1. PdNiAuIn (Pmmm): HSE06 hybrid DFT DOS near E_F (about ±0.4 eV) 0.206 states/eV per atom
2. tetragonal HfTi3C2N2 (P4/mmm), molybdenum on the titanium site (Mo_Ti) (next to 4 C and 2 N), on 1 of 12 sublattice sites: DFT-LDA DOS near E_F (about ±0.4 eV) 0.325 states/eV per atom
3. tetragonal MnCoNi2 (P4/mmm), iron on the cobalt site (Fe_Co), x_Fe = 12.5%: GGA-PBEsol DOS near E_F (about ±0.4 eV) 1.333 states/eV per atom, spin polarisation near the Fermi level 18.28 %, total spin moment per cell 37.42 Bohr magnetons, maximum local spin moment 2.650 Bohr magnetons
4. tetragonal La2IrIn8 (P4/mmm), neutral indium-on-lanthanum antisite (In_La), 33-atom supercell: HSE06 hybrid DFT DOS near E_F (about ±0.4 eV) 0.353 states/eV per atom
5. Pd7SnSb2 (Fmmm), Cd substituting for Sb, 1 in 6: SOGGA DOS near E_F (about ±0.4 eV) 0.341 states/eV per atom
6. cubic NbW3 (Fm-3m), neutral tungsten-site vacancy (V_W) (next to 4 Nb and 4 W), 32-atom supercell: r2SCAN meta-GGA DOS near E_F (about ±0.4 eV) 0.518 states/eV per atom
7. tetragonal MgRhCu2 (P4/mmm), neutral copper-on-rhodium antisite (Cu_Rh), 32-atom supercell: GGA-PBEsol DOS near E_F (about ±0.4 eV) 0.433 states/eV per atom
8. trigonal Hf3GeCN (P-3m1), aluminum on the germanium site (Al_Ge), on 1 of 6 sublattice sites: HSE06 hybrid DFT DOS near E_F (about ±0.4 eV) 0.239 states/eV per atom
9. cubic Cu3AlTe4 (P-43m), tin on the aluminum site (Sn_Al), on 1 of 4 sublattice sites: HSEsol DOS near E_F (about ±0.4 eV) 0.398 states/eV per atom
10. cubic ScHfPtPd (F-43m), neutral scandium-site vacancy (V_Sc), 32-atom supercell: GGA-PBEsol DOS near E_F (about ±0.4 eV) 0.728 states/eV per atom
11. cubic CsTe2O6 (Fd-3m), neutral native cesium interstitial (Cs_i), 36-atom supercell: rMS-RPBEl DOS near E_F (about ±0.4 eV) 0.098 states/eV per atom
12. cubic Zr2MoCu (Fm-3m), neutral molybdenum-site vacancy (V_Mo), 32-atom supercell: HSE06 hybrid DFT DOS near E_F (about ±0.4 eV) 0.634 states/eV per atom